Simulation summary

When ZnO:B (P6₃mc) with [B] = 5.9×10²⁰ cm⁻³ (1.39% of Zn sites) (without spin-orbit coupling, periodic arrangement of neutral dopant atoms, undoped bulk r2SCAN cell dimensions) is calculated with LAK on r2SCAN geometries (remark: the same calculation in HSE06 missed its lab check), the Fermi energy referenced to the VBM is 2.273 eV, the energy upshift ΔE of the fundamental absorption edge is 0.899 eV, the optical (conductivity) effective mass of electrons is 0.401 mₑ and the Drude plasma frequency is 1.42 eV. We ran r²SCAN on rutile GeO₂ (P42/mnm) with H/(H+O) = 1.04% (7.5×10²⁰ cm⁻³) (without spin-orbit coupling, periodic arrangement of neutral dopant atoms, undoped bulk r2SCAN cell dimensions) (remark: the same calculation in HSE06 missed its lab check; the Fermi level is uncertain) and found that its Fermi energy referenced to the VBM is 3.281 eV and its energy upshift ΔE of the fundamental absorption edge is 0.980 eV. When Zn-site-doped ZnO (P63mc, [As]/([As]+[Zn]) = 2.78%, N_As = 1.2×10²¹ cm⁻³) (dopants neutral and periodically arranged, cell fixed at undoped r2SCAN, Wyckoff site symmetry m, no SOC) is calculated with r²SCAN (remark: the same calculation in HSE06 missed its lab check; another form is close in energy, and other methods may prefer it), the Fermi energy referenced to the VBM is 2.487 eV, the energy upshift ΔE of the fundamental absorption edge is 1.392 eV, the optical (conductivity) effective mass of electrons is 0.512 mₑ and the Drude plasma frequency is 1.78 eV. We ran HSE06 on r2SCAN geometries on Fd-3m diamond containing 5.5×10²¹ cm⁻³ of substitutional Bi (3.12% of all C sites) (without spin-orbit coupling, periodic arrangement of neutral dopant atoms, undoped bulk r2SCAN cell dimensions) (remark: this method missed its lab check; the band is ill-defined, so it's taken as rigid; dopant states pin the Fermi level, so the carrier count is an estimate) and found that its Fermi energy referenced to the VBM is 4.569 eV. We ran TASK on r2SCAN geometries on heavily sulfur-doped GaSb (F-43m, 1.1×10²¹ dopant atoms/cm³ on 6.25% of the antimony sites) (neutral dopants in a periodic supercell, lattice constants fixed at the undoped r2SCAN+rVV10 values, without SOC) (remark: the same calculation in HSE06 missed its lab check; the band is ill-defined at some k-points; the Fermi level is uncertain; the sampled k-points may miss some valleys) and found that its Fermi energy referenced to the VBM is 1.381 eV and its energy upshift ΔE of the fundamental absorption edge is 0.566 eV. We ran r²SCAN on Zn2SnO4 (P4122) with In on 3.12% of the Zn sites (7.7×10²⁰ cm⁻³) (periodic array of neutral dopants, site beside 6 O, at the undoped r2SCAN lattice, site symmetry 2, no spin-orbit coupling) (remark: the same calculation in HSE06 missed its lab check; another form is close in energy, and other methods may prefer it) and found that its Fermi energy referenced to the VBM is 2.927 eV, its energy upshift ΔE of the fundamental absorption edge is 0.917 eV, its optical (conductivity) effective mass of electrons is 0.398 mₑ and its Drude plasma frequency is 1.63 eV. When heavily doped GaSb (F-43m) with 3.12% substitution of Ga by Si ([Si] = 5.5×10²⁰ cm⁻³) (neutral dopants in a periodic supercell, lattice constants fixed at the undoped r2SCAN+rVV10 values, without SOC) is calculated with LAK on r2SCAN geometries (remark: the same calculation in HSE06 missed its lab check; the sampled k-points may miss some valleys), the Fermi energy referenced to the VBM is 1.156 eV, the energy upshift ΔE of the fundamental absorption edge is 0.431 eV, the optical (conductivity) effective mass of electrons is 0.182 mₑ and the Drude plasma frequency is 2.04 eV. We ran r²SCAN on GaN (P63mc) with Zr on 1.39% of the Ga sites (6.1×10²⁰ cm⁻³) (periodic array of neutral dopants, at the undoped r2SCAN lattice, no spin-orbit coupling) (remark: the same calculation in HSE06 missed its lab check) and found that its Fermi energy referenced to the VBM is 3.314 eV, its energy upshift ΔE of the fundamental absorption edge is 1.108 eV, its optical (conductivity) effective mass of electrons is 0.377 mₑ and its Drude plasma frequency is 1.49 eV. We ran TASK on r2SCAN geometries on Fd-3m diamond containing 1.4×10²¹ cm⁻³ of substitutional Sb (0.781% of all C sites) (without spin-orbit coupling, periodic arrangement of neutral dopant atoms, undoped bulk r2SCAN cell dimensions) (remark: the same calculation in HSE06 missed its lab check) and found that its Fermi energy referenced to the VBM is 4.405 eV, its optical (conductivity) effective mass of electrons is 0.391 mₑ and its Drude plasma frequency is 2.21 eV. When GaP (F-43m) with Si on 3.12% of the Ga sites (7.7×10²⁰ cm⁻³) (periodic array of neutral dopants, at the undoped r2SCAN lattice, no spin-orbit coupling) is calculated with r²SCAN (remark: the same calculation in HSE06 missed its lab check; the sampled k-points may miss some valleys), the Fermi energy referenced to the VBM is 2.004 eV, the optical (conductivity) effective mass of electrons is 0.441 mₑ and the Drude plasma frequency is 1.55 eV. When AlAs (F-43m) with S on 1.56% of the As sites (3.4×10²⁰ cm⁻³) (periodic array of neutral dopants, at the undoped r2SCAN lattice, no spin-orbit coupling) is calculated with HSE06 on r2SCAN geometries (remark: this method missed its lab check), the Fermi energy referenced to the VBM is 2.286 eV, the optical (conductivity) effective mass of electrons is 0.364 mₑ and the Drude plasma frequency is 1.14 eV. We ran LAK on r2SCAN geometries on In_Cd-doped wurtzite CdSe (P63mc, 1.39% of Cd sites, 2.4×10²⁰ cm⁻³) (neutral dopants in a periodic supercell, lattice constants fixed at the undoped r2SCAN+rVV10 values, without SOC) (remark: the same calculation in HSE06 missed its lab check) and found that its Fermi energy referenced to the VBM is 2.156 eV, its energy upshift ΔE of the fundamental absorption edge is 0.776 eV, its optical (conductivity) effective mass of electrons is 0.279 mₑ and its Drude plasma frequency is 1.10 eV. When BAs (F-43m) with Se on 3.12% of the As sites (1.1×10²¹ cm⁻³) (periodic array of neutral dopants, at the undoped r2SCAN lattice, no spin-orbit coupling) is calculated with HSE06 on r2SCAN geometries (remark: this method missed its lab check), the Fermi energy referenced to the VBM is 2.072 eV, the optical (conductivity) effective mass of electrons is 0.382 mₑ and the Drude plasma frequency is 2.03 eV. When heavily sulfur-doped GaP (F-43m, 1.5×10²¹ dopant atoms/cm³ on 6.25% of the phosphorus sites) (without spin-orbit coupling, periodic arrangement of neutral dopant atoms, undoped bulk r2SCAN cell dimensions) is calculated with TASK on r2SCAN geometries (remark: the same calculation in HSE06 missed its lab check; the sampled k-points may miss some valleys), the Fermi energy referenced to the VBM is 2.693 eV, the optical (conductivity) effective mass of electrons is 0.406 mₑ and the Drude plasma frequency is 2.29 eV. When InSb (F-43m) with Si on 1.56% of the In sites (2.3×10²⁰ cm⁻³) (periodic array of neutral dopants, at the undoped r2SCAN+rVV10 lattice, no spin-orbit coupling) is calculated with r²SCAN (remark: the same calculation in HSE06 missed its lab check; the band is ill-defined at some k-points; the sampled k-points may miss some valleys), the Fermi energy referenced to the VBM is 0.914 eV, the energy upshift ΔE of the fundamental absorption edge is 0.854 eV, the optical (conductivity) effective mass of electrons is 0.161 mₑ and the Drude plasma frequency is 1.39 eV. When heavily doped InAs (F-43m) with 3.12% substitution of In by Zr ([Zr] = 5.6×10²⁰ cm⁻³) (periodic array of neutral dopants, at the undoped r2SCAN+rVV10 lattice, site symmetry 222, no spin-orbit coupling) is calculated with r²SCAN (remark: the same calculation in HSE06 missed its lab check; another form is close in energy, and other methods may prefer it; dopant states pin the Fermi level, so the carrier count is an estimate), the Fermi energy referenced to the VBM is 1.168 eV and the energy upshift ΔE of the fundamental absorption edge is 1.080 eV. When ZnTe (F-43m) with I on 3.12% of the Te sites (5.6×10²⁰ cm⁻³) (periodic array of neutral dopants, at the undoped r2SCAN+rVV10 lattice, no spin-orbit coupling) is calculated with TASK on r2SCAN geometries (remark: the same calculation in HSE06 missed its lab check; the sampled k-points may miss some valleys), the Fermi energy referenced to the VBM is 3.099 eV, the energy upshift ΔE of the fundamental absorption edge is 0.514 eV, the optical (conductivity) effective mass of electrons is 0.279 mₑ and the Drude plasma frequency is 1.66 eV. We ran r²SCAN on Br_Se-doped wurtzite CdSe (P63mc, 2.78% of Se sites, 4.9×10²⁰ cm⁻³) (neutral dopants in a periodic supercell, lattice constants fixed at the undoped r2SCAN+rVV10 values, without SOC) (remark: the same calculation in HSE06 missed its lab check) and found that its Fermi energy referenced to the VBM is 2.185 eV, its energy upshift ΔE of the fundamental absorption edge is 1.208 eV, its optical (conductivity) effective mass of electrons is 0.336 mₑ and its Drude plasma frequency is 1.42 eV. When ZnO:La (P6₃mc) with [La] = 5.9×10²⁰ cm⁻³ (1.39% of Zn sites) (without spin-orbit coupling, periodic arrangement of neutral dopant atoms, undoped bulk r2SCAN cell dimensions) is calculated with r²SCAN (remark: the same calculation in HSE06 missed its lab check), the Fermi energy referenced to the VBM is 2.117 eV, the energy upshift ΔE of the fundamental absorption edge is 0.972 eV, the optical (conductivity) effective mass of electrons is 0.399 mₑ and the Drude plasma frequency is 1.43 eV. When rhombohedral (R3m) InGaZnO₄ in which 4% of the Zn is replaced by Zr ([Zr] = 4.9×10²⁰ cm⁻³) (layered Ga/Zn ordering, periodically repeated neutral impurities, r2SCAN lattice of the pure host crystal, spin-orbit coupling not included) is calculated with LAK on r2SCAN geometries (remark: the same calculation in HSE06 missed its lab check), the Fermi energy referenced to the VBM is 3.080 eV, the energy upshift ΔE of the fundamental absorption edge is 1.112 eV, the optical (conductivity) effective mass of electrons is 0.418 mₑ and the Drude plasma frequency is 1.80 eV. When heavily bromine-doped ZnSe (F-43m, 1.4×10²¹ dopant atoms/cm³ on 6.25% of the selenium sites) (without spin-orbit coupling, periodic arrangement of neutral dopant atoms, undoped bulk r2SCAN cell dimensions) is calculated with LAK on r2SCAN geometries (remark: the same calculation in HSE06 missed its lab check; the sampled k-points may miss some valleys), the Fermi energy referenced to the VBM is 3.545 eV, the energy upshift ΔE of the fundamental absorption edge is 1.368 eV, the optical (conductivity) effective mass of electrons is 0.420 mₑ and the Drude plasma frequency is 2.12 eV.